DFT results

trigonal MgCdZnTe<sub>3</sub> (P3m1, No. 156), (0001) biaxial strain, ε<sub>∥</sub> = +1%, ε<sub>⊥</sub> = 0 by PBE -> electron effective mass 0.10 m_e
hexagonal ordered Ta<sub>0.5</sub>Nb<sub>0.5</sub>C (P-6m2, No. 187), (0001)-plane biaxial strain: +1.6% by LDA -> volume 13.0 Å³/atom